First-principles data

Crystal, Theory, Remark, Thermochemical threshold at 0 K [eV]
formation of the ZrH⁺/O⁻ ion pair in electron collisions with free Zr(O)H molecules, B2GP-PLYP-D3(BJ)//ωB97X-D3(BJ), not checked against measurements, 13.29
EI fragmentation pathway VO + e⁻ → V⁺ + O + 2e⁻ (gas phase), PBE0-D3(BJ)//ωB97X-D3(BJ), not checked against measurements, 12.96